First-principles data

Formula, Case, Method, Remark, Segregation energy at the preferred site with respect to the substitutional position in bulk W (negative = exothermic) [eV]
Mg at the bcc W Σ9 (114)[1-10] symmetric tilt GB, solute coverage of one atom per 0.85 nm², r2SCAN, this method missed its lab check, -1.36